With r²SCAN, we obtain for the (101) surface of FeZn (P4/mmm) (10.5 Å film) a magnetic moment of 1.3 μB/atom.

Calculations on Ag2In2STe2Se (C2) with vdW-DF2 yield a formation enthalpy of -0.4 eV per atom.

Calculations on the (110) surface of MnP-type PdSi (Pnma) (8.7 Å film) with OFR2 yield a calculated energy band gap of 0.0 eV. Measurements on bulk PdSi (B31, Pnma) find a band gap of 0 eV (a metal, no gap).

Calculations on Ni substituting for Fe (site 1 of 2) in Fe3O4 (Amm2) (1 in 18) with r²SCAN yield an energy of substitution of 0.6 eV.

With GGA-PBEsol, we obtain for a (100)-oriented tetragonal CrFe₃Ir₄ surface (I4/mmm) (7.5 Å film) (remark: doubtful) a DOS within ~0.2 eV of E_F of 1.236 states/eV per atom, a spin polarization P close to the Fermi level of -17.09 % and a maximum spin magnetic moment on a single atom of 2.681 μ_B.

With GGA-PBEsol, we obtain for a neutral Co-on-Hf antisite in HfCoSn (P-62c) (36-atom cell) a mean outward displacement of first-shell atoms from the defect site of -0.049 angstrom and a maximum host-atom displacement Δr_max of 0.209 angstrom.

Calculations on Mg4La4BiSb3O2 (Amm2) with r²SCAN yield a DOS within ~0.4 eV of E_F of 0.438 states/eV per atom and an energy relative to the composition-weighted average of Mg₂La₂Sb₂O and Mg₂La₂Bi₂O in their I4/mmm forms of 1.104 meV per atom.

With LDA, we obtain for a (110)-oriented B2 AgSc surface (7.2 Å film) a DOS within ~0.2 eV of E_F of 1.226 states/eV per atom.